Task: estimate the optB88-vdW//rev-vdW-DF2 result for the reaction Mo(PhEt)2* → Mo(cyclo[C(CHCH3)CHCHCHCHCH])(PhEt)* + H* on Mo(321) precovered with 5.4 CO per nm² (1.67 nm² cell, PhEt: ethylbenzene) (remark: the same calculation in rev-vdW-DF2 missed its lab check on clean surfaces' barriers; the barrier may be too low, as DFT didn't follow the whole path).
Answer: transition-state energy relative to the gas-phase reactant -3.50 eV and coverage-induced shift of the transition-state energy from its clean-surface value, both relative to the gas phase 1.52 eV

Task: estimate the rev-vdW-DF2 result for the reaction AlH3(N(CH3)3)* → AlH3* + N(CH3)3* on Ru(0001) precovered with 1.3 hfac per nm² (1.59 nm² cell, hfac: hexafluoroacetylacetonate) (remark: this method missed its lab check on clean surfaces' barriers).
Answer: transition-state energy relative to the gas-phase reactant -2.73 eV

Task: estimate the optB88-vdW//rev-vdW-DF2 result for the reaction Rh(C2H4)2(acac)* → Rh(CH3C(O)CHC(CH2)O)(C2H4)2* + H* on Rh(111) precovered with 10.2 O per nm² (1.57 nm² cell, acac: acetylacetonate) (remark: the same calculation in rev-vdW-DF2 missed its lab check on clean surfaces' barriers; any barrier to entering the layer is left out).
Answer: transition-state energy relative to the gas-phase reactant -0.49 eV

Q: What does optB88-vdW//rev-vdW-DF2 give for the reaction Ir(MeCp)(cod)* → Ir(cod)* + (MeCp)* on Ir(111) precovered with 5.0 O per nm² (1.61 nm² cell, cod: 1,5-cyclooctadiene) (remark: the same calculation in rev-vdW-DF2 missed its lab check on clean surfaces' barriers; the barrier may be too high, as the path starts above the reactants' lowest state; any barrier to entering the layer is left out; the saddle is mainly another motion than the bond's breaking)?
A: The transition-state energy relative to the gas-phase reactant is -0.51 eV.